Computed values

Formula, System, Method, Remark, Result
"HfO2:Y (monoclinic P21/c, 12.5 cat.% Y, compensating V_O at 3.12% of O sites, dopants sequentially filling adjacent cation planes ⊥ polar-phase c axis)", "σ = 0, Hf28Y4O62 supercell", r2SCAN+rVV10, not checked against measurements, direction-averaged optical permittivity 4.47
Si(NH2)3-NHSi(NH2)3 cluster model of silicon nitride at the third transition state of H3PO4-mediated Si–N bond hydrolysis in water, "3 further explicit waters, etchant at 1 mol/L, associative path; at this point: H transfer", ωB97M-V/SMD//B3LYP-D4, -, Wiberg bond index (WBI) for the Si-N bond to the departing group 0.57; intrinsic atomic orbital (IAO) charge on the Si center 1.73 e; q_IAO(leaving N) -1.06 e
neutral K atom interacting with a neutral Lu atom in vacuum, "lowest electronic state found, head-on collision, vs. center-of-mass energy", scalar-relativistic MP2, not checked against measurements, classical turning point at 1 eV 2.773 Å; classical turning point at 3 eV 2.215 Å; classical turning point at 10 eV 1.737 Å; classical turning point at 30 eV 1.404 Å; classical turning point at 100 eV 1.077 Å; classical turning point at 300 eV 0.830 Å
bare Ru(0001) slab, "C atom (in C2H5; bonded to 3 H and C; one of 2 alike) of the adsorbed product of the step ZnEt* → Zn* + Et* (earlier: ZnEt2 dissociates at its bond to Et), coverage = 0.99/nm2", RPBE ΔSCF on r2SCAN+rVV10 geometries, not checked against measurements; the product may have lower forms, "C 1s XPS chemical shift from C bound to 3 H and one C in gas-phase Zn(C2H5)2, with the work function of the surface before adsorption added -0.80 eV"
Ir_Ta substitutional defect in amorphous Ta50N32O18, averaged over sites, PBEsol on r2SCAN geometries, not checked against measurements; a learned potential made the glass; some hops end in hardly any well; other atoms move most in some hops; sites were chosen for an easy hop of the host's atom, migration barrier into a neighboring Ta vacancy 2.54 eV
Si40O40N18C10H14 model of amorphous SiOCN with 11 at.% hydrogen, "reaction Si-O + H2O → Si-OH + H-O of one molecule with one Si-O bond, at one 1.66 Å bond picked as typical, with the attacked Si bonded to 2 O, 1 N and 1 C, and the leaving O to 2 Si at an angle of 120° to the bond, before the molecule comes", r2SCAN+rVV10, the glass is a bond-switching model, Bader charge on the attacked Si atom 3.07 e; Bader effective charge of the departing O atom -1.63 e
Ga-substituted polar orthorhombic Hf0.5Zr0.5O2 with Ga on 6.25% of cation sites and 1.56% of the O sites vacant to compensate it, "film orientation (111), biaxial strain +1%, one Hf15Zr15Ga2O63 SQS, switching path: uniform, via tetragonal", r2SCAN+rVV10, this method missed its lab check; the tetragonal structure is distorted; real films switch at far lower fields, "intrinsic coercive field from the maximum slope of the switching path, forward 7.5 MV/cm; intrinsic switching field from the maximum slope of the energy path, backward 4.3 MV/cm"
single Mo adatom on the Ta(110) surface whose outermost layer is one-quarter Cu, -, transition-state theory on RPBE with r2SCAN+rVV10's prefactor, not checked against measurements; the added element's arrangement is assumed, hopping rate per path in the easiest direction at 25 °C 1.2e-07 s⁻¹; hopping rate per path in the easiest direction at 100 °C 0.0010 s⁻¹; hopping rate per path in the easiest direction at 250 °C 33 s⁻¹; hopping rate per path in the easiest direction at 400 °C 10000 s⁻¹
Hf(NEtMe)4 adsorbed on a free monolayer of MoS2, molecularly adsorbed at 0.72 per nm², ωB97M-V//r2SCAN+rVV10, not checked against measurements, Ead (negative values indicate attraction to the surface) -1.03 eV
H2O + I → HI + OH reaction with all species adsorbed on Al/Ni-terminated NiAl(110), -, RPBE//rev-vdW-DF2, not checked against measurements, "energy change of the surface reaction, each species adsorbed on its own 1.09 eV"
a-Ga-Zn-O (Ga:Zn = 5:1) containing an H_i defect, "174-atom cell, configuration 8", HISS, a learned potential made the glass; not checked against measurements, "(+1/-1) CTL below the CBM (minimum-energy site for each charge, hydridic H only at -1) 0.10 eV; trap depth below EC of the (+1/-1) level, with the energetically preferred site taken for each charge 0.14 eV"
alpha-quartz SiO2, "Si vacancy defect adjacent to H at an interstitial site, charge +1, C1 symmetry, local vibrational mode: the 2nd highest of 3 found about its light atoms, mainly a stretch of O-O", DFT (r2SCAN), further local modes may be missing; may depend on the cell's size and k-points, "KE(defect O)/KE(mode) 0.50; modal KE fraction (O neighbor, 1.21 Å from defect O) 0.50; tilt of the defect O atom's oscillation direction away from the c-axis 59 deg"